First-principles data

vdW-DF2 gives a neutral vacancy on the hydrogen sublattice (V<sub>H</sub>) (3-fold site) in CsHP in P1 (36-atom simulation cell) a cell spin magnetic moment of 1.003 μ_B and a maximum local spin moment of 0.217 μ_B.
PET-OMat-S (machine-learned potential) gives D019 WIr3 in P63/mmc a ΔH<sub>f</sub> of -0.4 eV atom⁻¹.
DFT-PBEsol gives GeLaMn<sub>2</sub>Si in I4mm an elastic constant C<sub>13</sub> of 82.93 GPa, an elastic constant C<sub>33</sub> of 151.7 GPa, an elastic constant C<sub>44</sub> of 87.64 GPa, a maximum local spin moment of 1.878 μ_B, a ν (Hill average) of 0.263 and a polycrystalline longitudinal elastic wave velocity v<sub>l</sub> of 5.426 km/s.
r2SCAN+D3(BJ)-ATM predicts that a neutral La-on-Rh antisite in LaRhSiN in P4/nmm (32-atom cell) has a near-Fermi-level density of states (DOS, window half-width ≈ 0.4 eV) of 0.329 states/eV per atom.
DFT-PBEsol gives a neutral vacancy on the selenium sublattice (V<sub>Se</sub>) (site 2 of 2) in a sheet of Mo<sub>4</sub>S<sub>5</sub>Se<sub>2</sub>Te (36-atom simulation cell) (remark: doubtful) an EA of 4.3 eV.
SOGGA gives a two-dimensional (2D) nanosheet of Se<sub>6</sub>Sn<sub>2</sub>Zr in P-31m (1 ML) a calculated band gap E<sub>g</sub> of 0.3 eV.
DFT-r2SCAN gives Fe<sub>2</sub>V<sub>3</sub> in P4/mmm (remark: doubtful) a near-Fermi-level density of states (DOS, window half-width ≈ 0.2 eV) of 0.876 states/eV per atom, a near-E<sub>F</sub> spin polarization of 34.07 % and a maximum local spin moment of 1.890 μ_B.
optPBE-vdW gives the (101) surface of V5W4Cr in P4/mmm (11.8 Å film) (remark: doubtful: it includes the strain energy of another functional's geometry) a specific surface energy of 3.3 J m⁻².
DFT-PBEsol predicts that substitutional zinc on the iron site (Zn<sub>Fe</sub>) in CaFeGe<sub>2</sub>Ir in I-4m2 (1/5 substitution) has a near-Fermi-level density of states (DOS, window half-width ≈ 0.4 eV) of 0.626 states/eV per atom, a cell spin magnetic moment of 0.000 μ_B and a maximum local spin moment of 0.000 μ_B.
DFT-PBEsol predicts that the (100) surface plane of Ag<sub>5</sub>LaZn<sub>7</sub> in C2 (13.7 Å thin film) has a specific surface energy of 1.2 J m⁻².
DFT-PBEsol gives Fe<sub>4</sub>Ni<sub>5</sub>Pt<sub>4</sub> in I4/m a near-Fermi-level density of states (DOS, window half-width ≈ 0.4 eV) of 0.908 states/eV per atom, a near-E<sub>F</sub> spin polarization of -47.67 % and a maximum local spin moment of 2.926 μ_B.
DFT-r2SCAN predicts that the (11-20) surface of Ti4CrAlN2 in P-6m2 (7.3 Å film) (remark: doubtful) has a near-Fermi-level density of states (DOS, window half-width ≈ 0.2 eV) of 0.693 states/eV per atom, a near-E<sub>F</sub> spin polarization of -6.24 % and a maximum local spin moment of 3.331 μ_B.
DFT-r2SCAN gives the (100) surface plane of ordered HgSe<sub>0.2</sub>Te<sub>0.8</sub> in I-4 (20.3 Å thin film) an EA of 4.6 eV.
DFT-r2SCAN gives the (11-20) surface of Ru2BiO6 in P-31m (7.8 Å film) a near-Fermi-level density of states (DOS, window half-width ≈ 0.2 eV) of 0.751 states/eV per atom.
SevenNet-0 (machine-learned potential) predicts that Ba<sub>2</sub>Ge<sub>2</sub>MgZn in C2/m has a mean atomic volume of 30 Å³ per atom.
DFT (LDA) predicts that a neutral Ca vacancy in Ca4Zn3In in I4/mmm (32-atom cell) (remark: doubtful) has a near-Fermi-level density of states (DOS, window half-width ≈ 0.4 eV) of 0.657 states/eV per atom.
DFT-PBEsol predicts that GaNSiSr<sub>2</sub> in P2<sub>1</sub>/m has a Voigt–Reuss–Hill shear modulus of 35.26 GPa, a VRH Young's modulus of 86.97 GPa, a maximum zone-centre phonon frequency ω<sub>max</sub> of the modelled cell of 617.3 cm^-1, a ν (Hill average) of 0.233, a polycrystalline longitudinal elastic wave velocity v<sub>l</sub> of 4.891 km/s and a v<sub>t</sub> (polycrystal) of 2.885 km/s.
MVS gives a neutral vacancy on the scandium sublattice (V<sub>Sc</sub>) (site 3 of 3) in N<sub>4</sub>Sc<sub>5</sub> in R-3m (36-atom simulation cell) a near-Fermi-level density of states (DOS, window half-width ≈ 0.4 eV) of 0.143 states/eV per atom.
DFT-r2SCAN gives InAl4Sb5 in Imm2 an onset of the high-absorption region (α ≥ 10/μm) of 2.224 eV, a reflectivity at 589 nm of 38.74 %, a refractive index at 589 nm of 4.279, a refractive index at 193 nm of 0.830 and an extinction coefficient at 193 nm of 2.265.
DFT-r2SCAN gives a neutral vacancy on the aluminum sublattice (V<sub>Al</sub>) (site 3 of 3) in Al<sub>6</sub>Ni<sub>5</sub>Pt in P4/mmm (vs. pure elements, 48 atoms/cell) a formation energy of 2.8 eV.
DFT-PBEsol gives a (110) surface slab of MnTiW<sub>2</sub> (≈9 Å thick, Ti → Zr substitution at the outermost Ti sites) (remark: doubtful) a near-Fermi-level density of states (DOS, window half-width ≈ 0.2 eV) of 0.968 states/eV per atom and a maximum local spin moment of 1.482 μ_B.
DFT-HSE06 predicts that the (110) surface of Pb3SnSe3Te in P4mm (12.6 Å film) has an EA of 3.4 eV.
DFT-r2SCAN gives substitutional magnesium on the cobalt site (Mg<sub>Co</sub>) in Heusler Co<sub>2</sub>FeGe (1/16 substitution) a substitutional energy of 1.8 eV.
DFT-PBEsol predicts that Nb substituting for Cu in delafossite YCuO2 in R-3m (14.3% Nb) (remark: doubtful: the cells may differ in a second way, such as a distortion that only some of them made, so their differences needn't come from the stated change) has a maximum local spin moment of 0.573 μ_B.
DFT-PBEsol predicts that Pd<sub>4</sub>PtTa<sub>2</sub> in C2/m has a ΔH<sub>f</sub> of -0.5 eV atom⁻¹.
DFT-r2SCAN predicts that the (100) surface plane of AgPt<sub>4</sub> in C2/m (12.2 Å thin film) has a ⟨d<sub>NN</sub>⟩ of 2.695 Å, a film thickness (nucleus to nucleus) of 11.06 Å and a shortest nearest-neighbor distance of 2.626 Å.
DFT-HSE06 gives the (100) surface of W5Mo7 in C2/m (20.0 Å film) a vacuum work function of 4.7 eV.
rSCAN predicts that a neutral sodium-on-magnesium antisite (Na<sub>Mg</sub>) in H<sub>6</sub>IrMgNa in F-43m (vs. pure elements, 36 atoms/cell) (remark: doubtful: it includes the strain energy of another functional's geometry) has a formation energy of 2.6 eV.
AM05 gives FeMoNiPt in I-4m2 a near-Fermi-level density of states (DOS, window half-width ≈ 0.2 eV) of 1.038 states/eV per atom, an average Fermi velocity of 2.641 10⁵ m/s, a near-E<sub>F</sub> spin polarization of -29.66 % and a maximum local spin moment of 2.119 μ_B.
r2SCAN+rVV10 predicts that a neutral vacancy on the arsenic sublattice (V<sub>As</sub>) (site 2 of 2) in As<sub>3</sub>Rb<sub>2</sub> in Fmmm (30-site supercell, μ_As at the As-rich limit) (remark: doubtful: it includes the strain energy of another functional's geometry) has a formation energy of 1.3 eV.
r2SCAN+rVV10 gives Cd substituting for Zn in Cu4ZnAl in C2/m (1 in 6) (remark: doubtful) a near-Fermi-level density of states (DOS, window half-width ≈ 0.4 eV) of 0.254 states/eV per atom.
DFT-PBEsol gives a neutral vacancy on the selenium sublattice (V<sub>Se</sub>) (site 1 of 2) in La<sub>5</sub>PSe<sub>4</sub> in I4/mmm (vs. pure elements, 30 atoms/cell) a formation energy of 4.7 eV.